PBEsol predicts that the band of the Ge-H stretch of GeH bonded to three Si (one mode per cell) at the reacting site before the step H* + H* → H2(g) (at the two atoms of one dimer (Si-H and Ge-H)) on Si(001)-2×1 without spectator adsorbates (supercell cross-section 2.4 nm²) has a ⟨d⟩ of the stretching bonds of 1.547 Å. r²SCAN+rVV10 gives the band of the Si-N stretch of NH2 bonded to Hf and Si (mixed with the motion of the slab's own bonds; 4 modes per cell) at the reacting site after the step N-HfCl3* + NH3 → N-HfCl2(NH2)* + HCl (earlier: HfCl4 binds at N-H and loses Cl as HCl) on β-Si3N4(0001) with 6.0 NH2 and 6.0 NH per nm² (1.5 nm² cell) (remark: the product may have lower forms) a ⟨d⟩ of the stretching bonds of 1.757 Å and a Cartesian interatomic force constant along the bond of 16.7 eV/Å². PBEsol gives the band of the Hf-N stretch of N bonded to two C and Hf (mixed with the rock of CH3 bonded to N; one mode per cell) at the reacting site after the step O-Hf(C5H5)(NMe2)2* → O-HfH(C5H5)(NMe2)* + MeN=CH2 (earlier: HfCp(NMe2)3 binds at O-H and loses NMe2 as HNMe2) on α-cristobalite SiO2(101) with 4.9 single silanols per nm² (1.6 nm² cell) (remark: the product may have lower forms) a ⟨d⟩ of the stretching bonds of 2.000 Å. PBEsol predicts that the band of the O-H stretch of OH bonded to Ga (3 modes per cell) on GaN(0001) with a full mixed monolayer on the first-layer Ga atoms (75% OH, 25% H2O) (supercell cross-section 1.0 nm²) (remark: the slab has an unscreened polarization field) has a ⟨d⟩ of the stretching bonds of 0.975 Å. rev-vdW-DF2 predicts that the band of the Al-O stretch of OH bonded to two Al and Hf (mixed with the skeletal bend at Al bonded to six O; the higher in wavenumber of 2 such; one mode per cell) at the reacting site after the step O-H* + O-HfCl3* → (O)2HfCl2* + HCl (earlier: HfCl4 binds at O-H and loses Cl as HCl) on α-Al2O3(0001) (hydroxylated, bridging OH: 15.3 nm⁻²) (supercell cross-section 1.4 nm²) (remark: the product may have lower forms) has a ⟨d⟩ of the stretching bonds of 1.827 Å. r²SCAN+rVV10 predicts that the band of the Si-H stretch of SiH bonded to two Cl and Si (one mode per cell) at the reacting site after the step SiH2Cl2(g) → SiHCl2* + H* (at the two atoms of one dimer (bare Si and bare Si)) on clean Si0.5Ge0.5(001)-2×1 (supercell cross-section 2.5 nm²) (remark: the product may have lower forms) has a ⟨d⟩ of the stretching bonds of 1.481 Å and a Cartesian interatomic force constant along the bond of 17.1 eV/Å². r²SCAN+rVV10 gives the band of the Zn-O stretch of OH bonded to Zn (mixed with the torsion of OH bonded to Zn; 4 modes per cell) on hydroxylated wurtzite ZnO(10-10) slab bearing 3.0 terminal OH groups, 3.0 bridging OH groups and 3.0 H2O molecules per square nanometer (supercell cross-section 1.3 nm²) a ⟨d⟩ of the stretching bonds of 1.931 Å, a Cartesian interatomic force constant along the bond of 8.4 eV/Å² and a contrib. of named motion to band of 65 %. r²SCAN+rVV10 predicts that the band of the O-H stretch of hydrogen-bonded OH bonded to Si (the higher in wavenumber of 2 such; one mode per cell) on a-Si2N2O surface model with a mixed termination of NH2 at 1.7/nm², OH at 3.4/nm² and NH at 3.4/nm² (supercell cross-section 1.2 nm²) (remark: one small patch, and a learned potential made the glass) has a ⟨d⟩ of the stretching bonds of 0.968 Å, a Cartesian interatomic force constant along the bond of 45.2 eV/Å² and a H···O hydrogen bond distance of 1.83 Å.